## bare Si(100), with buckled dimers (p(2×2)), surface Si atom (bonded to 3 Si, and to Ge of the adsorbate; 0.3 Å below the adsorbate-free surface's top heavy atom) beside reacted GeH4 (split into GeH3 (on Si) and H (on Si)), coverage 0.85 per nm²
r²SCAN+rVV10 results
remark: other products may be lower
min. Si-Si bond distance: 2.35 Å
maximum Si–Si bond length: 2.38 Å
bond length between surface Si and adsorbate Ge: 2.37 Å

## bare C54-TiSi2(001), surface Si atom (bonded to 3 Si and 4 Ti, and to C of the adsorbate; 0.1 Å above the adsorbate-free surface's top heavy atom) beside intact adsorbed hexafluoroacetylacetone (enol), coverage 0.64 per nm²
r²SCAN+rVV10 results
remark: the thin slab distorts; the surface is metastable, as it has a lower form
min. Si-Si bond distance: 2.53 Å
maximum Si–Si bond length: 2.59 Å
min. Si-Ti bond distance: 2.61 Å
longest Si–Ti bond: 2.93 Å
bond length between surface Si and adsorbate C: 2.05 Å